Ga5Al3Bi8 in R3m was studied in DFT-r2SCAN, where its ΔEf equals -0.01 eV atom⁻¹. Within DFT-HSE06, Hf3C2N in P-3m1, No. 164 is found to have a calculated VBM–CBM gap of 0.00 eV. Nb2V3Mo in R-3m, No. 166 was studied in SevenNet-0 (machine-learned potential), where its Hill shear modulus equals 37.92 GPa, its Young's modulus E in the Hill approximation equals 106.9 GPa, its second-order elastic constant C11 equals 243.8 GPa, its second-order elastic constant C12 equals 164.2 GPa, its second-order elastic constant C13 equals 172.7 GPa and its second-order elastic constant C33 equals 260.8 GPa. Within DFT (LDA), Mn2InAl in P4/mmm, No. 123 (remark: doubtful: the cells may differ in a second way, such as a distortion that only some of them made, so their differences needn't come from the stated change) is found to have a total magnetic moment per atom of 1.27 μB per atom.